DFT results

## In3Cu3Pd2 (space group P-62m)
DFT-HSE06 results
bulk modulus: 107 GPa

## Cu3PTe4 (space group P-43m)
PET-MAD-S 1.6 (machine-learned potential) results
bulk modulus: 55 GPa

## TaLuN2O (space group Pmc21)
PET-OMat-S (machine-learned potential) results
bulk modulus: 152 GPa

## La2AsTe (space group P4/mmm)
DFT-PBEsol results
bulk modulus: 68 GPa

## In4Ni4BiSb3 (space group P-43m)
DFT-HSE06 results
bulk modulus: 91 GPa

## W2MoTa3B6 (space group C2)
PET-OMat-S (machine-learned potential) results
bulk modulus: 295 GPa

## BiCsTe2 (space group R3m)
PET-OMat-S+D3(BJ) (machine-learned potential) results
bulk modulus: 27 GPa

## Al3RhS6 (space group R-3)
DFT-PBEsol results
bulk modulus: 83 GPa

## ZnRh2Mo (space group P4/mmm)
DFT-HSE06 results
bulk modulus: 235 GPa

## Ag2KCsTe2 (space group P-3m1)
PET-OMAD-S (machine-learned potential) results
bulk modulus: 25 GPa

## Al4PtCuIr2 (space group C222)
DFT-PBEsol results
bulk modulus: 202 GPa

## Zn6Se2Te3S (space group P1)
SevenNet-0+D3(BJ) (machine-learned potential) results
bulk modulus: 59 GPa